First-principles data

| Crystal | Symmetry | Case | Method | Remark | Result | measured |
|---|---|---|---|---|---|---|
| ordered In₀.₈Al₀.₂P₀.₈As₀.₂ | R3m | - | PET-OMAD-S+D3(BJ) (machine-learned potential) | - | lowest optical-branch frequency at the BZ center (negative for an imaginary mode) 33.43 cm-1 | - |
| YAuOS | Cmme | +2% biaxial strain in the (001) plane | OFR2 | - | electron effective mass m* 0.88 m_0 | - |
| Sn₆H₁₈F₂N₂Pd | C2/m | at 1.5 GPa | rVV10 | - | volume 13.2 A^3/atom | - |
| ordered Ti₃Mo₀.₅W₀.₅Fe₂ | I4/mmm | - | SCAN | - | N(E) within ~0.4 eV of EF 0.611 states/eV per atom | - |
| VTaMoMn | P42/mmc | - | OFR2 | - | ΔEf -0.12 eV per atom | - |
| Rb-Al-Pb-Sn compound Rb₂Al₂PbSn | P4mm | - | DFT (PBEsol) | - | n(589 nm) 2.981; n(193 nm) 0.309; extinction coefficient at 193 nm 1.430 | - |
| HgZnSSe | R3m | -1.5% biaxial strain in the (0001) plane | DFT (PBEsol) | - | lattice strain Δd/d0 of the (0001) planes 1.168 % | - |
| Mg-Pd-Sn compound MgPd₅Sn | P4/mmm | - | rVV10 | - | N(E) within ~0.2 eV of EF 0.626 states/eV per atom; G_VRH 36.86 GPa; Young's modulus E in the Hill approximation 100.2 GPa; C11 147.8 GPa; C12 93.43 GPa; C13 112.2 GPa | - |
| ordered YGa₂Sc₀.₅Al₀.₅N₄ | Amm2 | -3% uniaxial strain along [001], other dimensions held | HSE06 hybrid DFT | - | average nearest-neighbour interatomic distance 1.967 angstrom; minimum first-shell distance around Sc 2.015 angstrom; largest Sc–ligand distance in the first coordination shell 2.081 angstrom | - |
| HfMoS₂Te₂ | P6̄m2 | - | r²SCAN+rVV10 | - | volume 23.8 A^3/atom | - |
| CuAu₃Ag₂In₄Sn₂ | C2 | - | PET-MAD-S 1.6 (machine-learned potential) | - | volume 22.2 A^3/atom | - |
| Mn₂IrRu₂PtAl₂ | P4̄m2 | - | r2SCAN meta-GGA | - | ΔEf -0.67 eV per atom | - |
| SrPbO3 | Pm-3m | - | DFT-LDA | - | N(E) within ~0.2 eV of EF 0.308 states/eV per atom | - |
| strontium peroxide | I4/mmm | - | HSE06 hybrid DFT | doubtful | orientationally averaged effective hole mass (harmonic average) 2.357 m_0 | - |
| Ba-Rh-Sn compound BaRh₃Sn₂ | P6/mmm | - | DFT-LDA | - | calculated bandgap 0.00 eV | - |
| Y₃Sc₂GaN₆ (yttrium scandium gallium nitride) | Pmm2 | - | HSE06 hybrid DFT | - | ρ 5.568 g/cm³; average nearest-neighbour interatomic distance 2.278 angstrom; unit-cell edge length a 3.279 angstrom; b 4.722 angstrom; c 9.831 angstrom; average nearest-neighbor distance at the 6-coordinate Ga site 2.277 angstrom | - |
| In4AlN3Sb2 | Imm2 | - | DFT (PBEsol) | without LO-TO splitting | maximum zone-center phonon frequency (no LO-TO splitting) 633 cm-1 | - |
| Cu-Ag-In-Sn compound Cu₄Ag₃In₃Sn₂ | R3m | - | r2SCAN meta-GGA | - | calculated bandgap 0.00 eV | - |
| Ti₄IrRh₃As₄ (titanium iridium rhodium arsenide) | P4̄3m | - | DFT (PBEsol) | - | electron effective mass m* 0.59 m_0 | - |
| carbon diselenide | Pnma | - | r²SCAN+D3(BJ) | without LO-TO splitting | maximum zone-center phonon frequency (no LO-TO splitting) 1323 cm-1 | - |
| TiReSe4 | - | sheet | rev-vdW-DF2 | - | calculated bandgap 0.00 eV | - |
| μ-Ta₇Co₆ | - | at 6 GPa | r2SCAN meta-GGA | - | relative volume change -2.312 % | - |
| Hf₃B₂N | P3̄m1 | -1.2% uniaxial strain along [0001] | PET-OMat-S (machine-learned potential) | - | E_strain 1.318 meV per atom; uniaxial stress (+ tensile, − compressive) -2.682 GPa | - |
| La₄SnPbO₁₀ (lanthanum tin lead oxide) | P2/m | +4.5% uniaxial strain along [010] | r2SCAN meta-GGA | - | volume 14.1 A^3/atom | - |
| rock salt tantalum monocarbide | - | -0.8% uniaxial strain along [110] | r2SCAN meta-GGA | - | ρ 14.49 g/cm³; average nearest-neighbour interatomic distance 2.225 angstrom; minimum first-shell distance around Ta 2.225 angstrom; largest Ta–ligand distance in the first coordination shell 2.233 angstrom; ⟨ε⊥⟩ 0.184 % | unstrained TaC (cubic, Fm-3m): density = 14.5 g/cm³ (293 K) |
| B2 CoFe | Pm3̄m | +4.5% biaxial strain in the (110) plane | DFT (PBEsol) | - | N(E) within ~0.2 eV of EF 0.791 states/eV per atom; ⟨vF⟩ 3.656 10⁵ m/s; spin polarisation in the vicinity of the Fermi level -61.91 %; maximum site-projected spin moment 2.766 μ_B; magnetocrystalline anisotropy K per atom (K > 0 for an easy axis) -0.068 meV per atom; magneto-crystalline anisotropy energy (MAE) per volume (positive values favour an easy axis) -0.943 MJ/m³ | unstrained Fe0.5Co0.5 (alloy): magnetic anisotropy constant = -0.0068 MJ/m³ (293 K, K1; composition in %); unstrained CoFe (ordered CsCl type, Pm-3m): ordered moment = 3.05 μB (for Fe, approximate) |
| C₂₈H₂₆Sn₂ | P1̄ | - | SevenNet-0+D3(BJ) (machine-learned potential) | - | G_VRH 3.38 GPa; Young's modulus E in the Hill approximation 9.08 GPa; Voigt-Reuss-Hill Poisson ratio ν_VRH 0.343 | - |
| Ba-Ca-Pb compound BaCaPb | P4/nmm | - | HISS | - | calculated bandgap 0.70 eV | - |
| Co-Ag-Cu compound CoAg₄Cu₅ | P3m1 | - | r2SCAN meta-GGA | - | volume 14.0 A^3/atom | - |
| LaMgPO | R3̄m | - | MACE-MPA-0 (machine-learned potential) | - | bulk modulus B 92 GPa | - |
| Cu2HgGeTe4 | Ama2 | - | r2SCAN meta-GGA | - | ρ 6.525 g/cm³; average nearest-neighbour interatomic distance 2.593 angstrom; unit-cell edge length a 8.763 angstrom; b 8.666 angstrom; c 12.21 angstrom | Cu2HgGeTe4 (stannite, I-42m): density = 6.783 g/cm³ (300 K, X-ray) |
| Sr₂MoAgO₆ (strontium molybdenum silver oxide) | C2/m | - | optB88-vdW | doubtful: it relaxed to a cell whose proportions differ from the given one's by over 8% | N(E) within ~0.2 eV of EF 0.330 states/eV per atom | - |